Computed values

scandium indium tin fluoride (ScInSnF6) (space group P3) / rVV10 / lowest optical phonon at the zone centre (negative if imaginary) 64.15 cm⁻¹
lanthanum rhodium palladium silicide (LaRhPdSi2) (space group I-4m2) / PBEsol / lowest optical phonon at the zone centre (negative if imaginary) 124.8 cm⁻¹
MgAu3Zn4 intermetallic (space group C2/m) / PBEsol / lowest optical phonon at the zone centre (negative if imaginary) 43.03 cm⁻¹
ScHf4Zn5 intermetallic (space group P4/mmm) / PBEsol / lowest optical phonon at the zone centre (negative if imaginary) 52.69 cm⁻¹
manganese platinum germanide (MnPt7Ge2) (space group I4/mmm) / MACE-MPA-0 (machine-learned potential) / lowest optical phonon at the zone centre (negative if imaginary) 59.12 cm⁻¹
PdCuIn4 (space group I422) / PBEsol / lowest optical phonon at the zone centre (negative if imaginary) 75.59 cm⁻¹
MgZrPdAg intermetallic (space group F-43m) / EAM (force field) / lowest optical phonon at the zone centre (negative if imaginary) 125.9 cm⁻¹
Nb4GeSe8 (space group F-43m) / PET-OMat-S (machine-learned potential) / lowest optical phonon at the zone centre (negative if imaginary) 32.29 cm⁻¹
BaAuGa2 intermetallic (space group Cmcm) / PBEsol / lowest optical phonon at the zone centre (negative if imaginary) 53.19 cm⁻¹
cadmium gallium hafnium oxide (CdGa2HfO6) (space group P-3m1) / MACE-MPA-0 (machine-learned potential) / lowest optical phonon at the zone centre (negative if imaginary) 67.80 cm⁻¹
Fe6CoPt2Ni intermetallic (space group P4mm) / PBEsol / lowest optical phonon at the zone centre (negative if imaginary) 59.69 cm⁻¹
HfAuCuZn (space group F-43m) / PBEsol / lowest optical phonon at the zone centre (negative if imaginary) 111.0 cm⁻¹
Ta4MnSi (space group P4/mcc) / SevenNet-l3i5 (machine-learned potential) / lowest optical phonon at the zone centre (negative if imaginary) -129.4 cm⁻¹
Ti4Mo3 intermetallic (space group C2/m) / EAM (force field) / lowest optical phonon at the zone centre (negative if imaginary) 139.4 cm⁻¹
silver copper thallium chloride (AgCuTl2Cl6) (space group I4/mmm) / SevenNet-0 (machine-learned potential) / lowest optical phonon at the zone centre (negative if imaginary) -35.49 cm⁻¹
barium tin nitride (Ba3SnN) (space group P6_3/mmc) / PBEsol / lowest optical phonon at the zone centre (negative if imaginary) 34.94 cm⁻¹
TaFe2Pt intermetallic (space group I-4m2) / EAM (force field) / lowest optical phonon at the zone centre (negative if imaginary) 115.3 cm⁻¹
vanadium iron silicide (V2Fe3Si) (space group P6_3/mmc) / MACE-MPA-0 (machine-learned potential) / lowest optical phonon at the zone centre (negative if imaginary) 67.61 cm⁻¹
Ca2AuGa (space group Amm2) / PET-OMAD-S (machine-learned potential) / lowest optical phonon at the zone centre (negative if imaginary) 95.24 cm⁻¹
Ca4Mg intermetallic (space group P-42_1c) / MEAM (force field) / lowest optical phonon at the zone centre (negative if imaginary) 46.03 cm⁻¹
palladium zinc silicide (Pd5Zn2Si) (space group Pbam) / PBEsol / lowest optical phonon at the zone centre (negative if imaginary) 58.41 cm⁻¹
LaSc2Al2 intermetallic (space group P4/mbm) / SevenNet-l3i5 (machine-learned potential) / lowest optical phonon at the zone centre (negative if imaginary) 20.75 cm⁻¹
PtNi2Cu3 intermetallic (space group P3m1) / MACE-MPA-0 (machine-learned potential) / lowest optical phonon at the zone centre (negative if imaginary) 49.65 cm⁻¹
HgIn4P4S (space group R3m) / PBEsol / lowest optical phonon at the zone centre (negative if imaginary) 24.45 cm⁻¹
titanium molybdenum carbide (TiMoC) (space group R3m) / PET-OMat-S (machine-learned potential) / lowest optical phonon at the zone centre (negative if imaginary) 213.7 cm⁻¹
Ti3Cu2Ga intermetallic (space group P4/mmm) / PET-MAD-S 1.6 (machine-learned potential) / lowest optical phonon at the zone centre (negative if imaginary) 100.5 cm⁻¹
nickel hafnium arsenide (NiHfAs2) (space group P4/nmm) / PET-OMat-S (machine-learned potential) / lowest optical phonon at the zone centre (negative if imaginary) 58.42 cm⁻¹
PdZn5 intermetallic (space group P-62m) / PBEsol / lowest optical phonon at the zone centre (negative if imaginary) 109.2 cm⁻¹
Ru2CoCu intermetallic (space group P-6m2) / PET-OMat-S (machine-learned potential) / lowest optical phonon at the zone centre (negative if imaginary) 99.91 cm⁻¹
WCo2Al intermetallic (space group P4/mmm) / MACE-MPA-0 (machine-learned potential) / lowest optical phonon at the zone centre (negative if imaginary) 126.7 cm⁻¹
Fe8Ni intermetallic (space group I4/mmm) / PBEsol / lowest optical phonon at the zone centre (negative if imaginary) 132.9 cm⁻¹
CoNi3Cu2 (space group P-3m1) / r2SCAN / lowest optical phonon at the zone centre (negative if imaginary) 109.1 cm⁻¹